Computed values

KHg(HF<sub>2</sub>)F<sub>4</sub> [P-1] by r2SCAN shifted to the HSE06 gap => calculated offset of the absorption onset above the band gap 0.47 eV, threshold energy for direct absorption of 10 per micrometer 4.64 eV, direct-transition absorption coefficient α(589 nm) 0.00 per μm, ideal solar conversion efficiency of a 0.5 micron thick PV cell without phonon-assisted absorption 4.1 %